Compound; Symmetry; Theory; Shear modulus [GPa]; Young's modulus [GPa]
anilite Cu7S4; -; r2SCAN; 18; 52
FeZnLuO4; #160; r2SCAN+U; 63; 169
WTa8; #139; r2SCAN+rVV10; 76; 205
Pd15CoSe32; #2; r2SCAN; 32; 80
HgAg2GeTe3S; #1; r2SCAN+rVV10; 13; 34
Ag2SiF6; C2/m; r2SCAN+rVV10; 9; 24
L10 GaMn; -; r2SCAN; 67; 165
Zn5Cu2Pd; #139; r2SCAN; 35; 96